Calculated properties

When UGa3 (Pm-3m) is calculated with DFT-r2SCAN, the σ_abs/V for a small spherical nanoparticle in water at λ = 400–700 nm is 11 μm²/μm³ and the σ_abs/V for a small spherical nanoparticle in water at λ = 700–1350 nm is 4.5 μm²/μm³.
We ran DFT-r2SCAN on tetragonal YPd6Sn (P4/mmm, tetragonal) and found that its σ_abs/V for a small spherical nanoparticle in water at λ = 400–700 nm is 14 μm²/μm³ and its σ_abs/V for a small spherical nanoparticle in water at λ = 700–1350 nm is 3.7 μm²/μm³.
We ran DFT-r2SCAN on tetragonal Sr2AgSn5 (I4mm, tetragonal) and found that its σ_abs/V for a small spherical nanoparticle in water at λ = 400–700 nm is 15 μm²/μm³ and its σ_abs/V for a small spherical nanoparticle in water at λ = 700–1350 nm is 3.3 μm²/μm³.
We ran DFT-r2SCAN on monoclinic YAu6Ga (C2/m, monoclinic) and found that its σ_abs/V for a small spherical nanoparticle in water at λ = 400–700 nm is 20 μm²/μm³ and its σ_abs/V for a small spherical nanoparticle in water at λ = 700–1350 nm is 3.2 μm²/μm³.
When tetragonal Rh2CrAl (P4/mmm, tetragonal) is calculated with DFT-r2SCAN, the σ_abs/V for a small spherical nanoparticle in water at λ = 400–700 nm is 14 μm²/μm³ and the σ_abs/V for a small spherical nanoparticle in water at λ = 700–1350 nm is 5.2 μm²/μm³.
When BaPt2Cu3 (P6/mmm) is calculated with DFT-r2SCAN, the σ_abs/V for a small spherical nanoparticle in water at λ = 400–700 nm is 19 μm²/μm³ and the σ_abs/V for a small spherical nanoparticle in water at λ = 700–1350 nm is 5.9 μm²/μm³.
When NiCuGa2 (Pnma) is calculated with DFT-r2SCAN, the σ_abs/V for a small spherical nanoparticle in water at λ = 400–700 nm is 13 μm²/μm³ and the σ_abs/V for a small spherical nanoparticle in water at λ = 700–1350 nm is 5.5 μm²/μm³.
We ran DFT-r2SCAN on rhombohedral SrScIn4O8 (R3m, rhombohedral) and found that its σ_abs/V for a small spherical nanoparticle in water at λ = 400–700 nm is 4.5 μm²/μm³ and its σ_abs/V for a small spherical nanoparticle in water at λ = 700–1350 nm is 9.6 μm²/μm³.
We ran DFT-r2SCAN on tetragonal Y4PtAg3 (P4/mmm, tetragonal) and found that its σ_abs/V for a small spherical nanoparticle in water at λ = 400–700 nm is 34 μm²/μm³ and its σ_abs/V for a small spherical nanoparticle in water at λ = 700–1350 nm is 7.1 μm²/μm³.
When Ca2Pt3AuAl4 (P-4m2) is calculated with DFT-r2SCAN, the σ_abs/V for a small spherical nanoparticle in water at λ = 400–700 nm is 29 μm²/μm³ and the σ_abs/V for a small spherical nanoparticle in water at λ = 700–1350 nm is 3.4 μm²/μm³.
We ran DFT-r2SCAN on Y3Pt2AuZn3 (P-62m) and found that its σ_abs/V for a small spherical nanoparticle in water at λ = 400–700 nm is 19 μm²/μm³ and its σ_abs/V for a small spherical nanoparticle in water at λ = 700–1350 nm is 5.9 μm²/μm³.
When tetragonal PdAl4Ge (I4_1/amd, tetragonal) is calculated with DFT-r2SCAN, the σ_abs/V for a small spherical nanoparticle in water at λ = 400–700 nm is 7.6 μm²/μm³ and the σ_abs/V for a small spherical nanoparticle in water at λ = 700–1350 nm is 3.2 μm²/μm³.
We ran DFT-r2SCAN on Ag3Zn8Ga2 (R-3m) and found that its σ_abs/V for a small spherical nanoparticle in water at λ = 400–700 nm is 8.9 μm²/μm³ and its σ_abs/V for a small spherical nanoparticle in water at λ = 700–1350 nm is 2.3 μm²/μm³.
When tetragonal BaPt4B4 (I4/m, tetragonal) is calculated with DFT-r2SCAN, the σ_abs/V for a small spherical nanoparticle in water at λ = 400–700 nm is 15 μm²/μm³ and the σ_abs/V for a small spherical nanoparticle in water at λ = 700–1350 nm is 4.8 μm²/μm³.
We ran DFT-r2SCAN on Y3Pt2Ge4 (C2/m) and found that its σ_abs/V for a small spherical nanoparticle in water at λ = 400–700 nm is 17 μm²/μm³ and its σ_abs/V for a small spherical nanoparticle in water at λ = 700–1350 nm is 6.9 μm²/μm³.
We ran DFT-r2SCAN on orthorhombic CaRh3Ge6 (Cmcm, orthorhombic) and found that its σ_abs/V for a small spherical nanoparticle in water at λ = 400–700 nm is 13 μm²/μm³ and its σ_abs/V for a small spherical nanoparticle in water at λ = 700–1350 nm is 5.7 μm²/μm³.
We ran r²SCAN+rVV10 on rhombohedral Y8BTe3Se3 (R-3m, rhombohedral) and found that its σ_abs/V for a small spherical nanoparticle in water at λ = 400–700 nm is 23 μm²/μm³ and its σ_abs/V for a small spherical nanoparticle in water at λ = 700–1350 nm is 11 μm²/μm³.
When orthorhombic Ti3Au2Ga3 (Immm, orthorhombic) is calculated with DFT-r2SCAN, the σ_abs/V for a small spherical nanoparticle in water at λ = 400–700 nm is 12 μm²/μm³ and the σ_abs/V for a small spherical nanoparticle in water at λ = 700–1350 nm is 4.8 μm²/μm³.
We ran DFT-r2SCAN on tetragonal Sc2Mg2Ag (I4/mmm, tetragonal) and found that its σ_abs/V for a small spherical nanoparticle in water at λ = 400–700 nm is 24 μm²/μm³ and its σ_abs/V for a small spherical nanoparticle in water at λ = 700–1350 nm is 5.4 μm²/μm³.
We ran DFT-r2SCAN on tetragonal SrCrCuAs2 (I-4m2, tetragonal) and found that its σ_abs/V for a small spherical nanoparticle in water at λ = 400–700 nm is 12 μm²/μm³ and its σ_abs/V for a small spherical nanoparticle in water at λ = 700–1350 nm is 11 μm²/μm³.
We ran DFT-r2SCAN on La2NiPd3Al4 (P-4m2) and found that its σ_abs/V for a small spherical nanoparticle in water at λ = 400–700 nm is 28 μm²/μm³ and its σ_abs/V for a small spherical nanoparticle in water at λ = 700–1350 nm is 5.2 μm²/μm³.
We ran DFT-r2SCAN on monoclinic La4Ir3 (C2/m, monoclinic) and found that its σ_abs/V for a small spherical nanoparticle in water at λ = 400–700 nm is 13 μm²/μm³ and its σ_abs/V for a small spherical nanoparticle in water at λ = 700–1350 nm is 6.8 μm²/μm³.
We ran r²SCAN+rVV10 on tetragonal K2Sc2Bi2S (I4/mmm, tetragonal) and found that its σ_abs/V for a small spherical nanoparticle in water at λ = 400–700 nm is 14 μm²/μm³ and its σ_abs/V for a small spherical nanoparticle in water at λ = 700–1350 nm is 4.2 μm²/μm³.
When hexagonal Zr5Pb3Se (P6_3/mcm, hexagonal) is calculated with DFT-r2SCAN, the σ_abs/V for a small spherical nanoparticle in water at λ = 400–700 nm is 12 μm²/μm³ and the σ_abs/V for a small spherical nanoparticle in water at λ = 700–1350 nm is 5.5 μm²/μm³.
When cubic DyAu2In (Fm-3m, cubic) is calculated with DFT-r2SCAN, the σ_abs/V for a small spherical nanoparticle in water at λ = 400–700 nm is 29 μm²/μm³ and the σ_abs/V for a small spherical nanoparticle in water at λ = 700–1350 nm is 2.9 μm²/μm³.
We ran DFT-r2SCAN on VCoSb (F-43m) and found that its σ_abs/V for a small spherical nanoparticle in water at λ = 400–700 nm is 9.1 μm²/μm³ and its σ_abs/V for a small spherical nanoparticle in water at λ = 700–1350 nm is 3.4 μm²/μm³.
When tetragonal La2PdCu3Ge4 (P-4m2, tetragonal) is calculated with DFT-r2SCAN, the σ_abs/V for a small spherical nanoparticle in water at λ = 400–700 nm is 18 μm²/μm³ and the σ_abs/V for a small spherical nanoparticle in water at λ = 700–1350 nm is 7.0 μm²/μm³.
When monoclinic PtAuSe4 (C2/m, monoclinic) is calculated with r²SCAN+rVV10, the σ_abs/V for a small spherical nanoparticle in water at λ = 400–700 nm is 16 μm²/μm³ and the σ_abs/V for a small spherical nanoparticle in water at λ = 700–1350 nm is 3.4 μm²/μm³.
We ran DFT-r2SCAN on hexagonal Ta3C2As (P6_3/mmc, hexagonal) and found that its σ_abs/V for a small spherical nanoparticle in water at λ = 400–700 nm is 13 μm²/μm³ and its σ_abs/V for a small spherical nanoparticle in water at λ = 700–1350 nm is 3.7 μm²/μm³.
We ran DFT-r2SCAN on orthorhombic NdNi4Si (Cmmm, orthorhombic) and found that its σ_abs/V for a small spherical nanoparticle in water at λ = 400–700 nm is 20 μm²/μm³ and its σ_abs/V for a small spherical nanoparticle in water at λ = 700–1350 nm is 4.1 μm²/μm³.
When HfNb5Mo4 (P4/mmm) is calculated with DFT-r2SCAN, the σ_abs/V for a small spherical nanoparticle in water at λ = 400–700 nm is 12 μm²/μm³ and the σ_abs/V for a small spherical nanoparticle in water at λ = 700–1350 nm is 4.0 μm²/μm³.
We ran DFT-r2SCAN on tetragonal CaNiAgGe (P4/nmm, tetragonal) and found that its σ_abs/V for a small spherical nanoparticle in water at λ = 400–700 nm is 30 μm²/μm³ and its σ_abs/V for a small spherical nanoparticle in water at λ = 700–1350 nm is 6.3 μm²/μm³.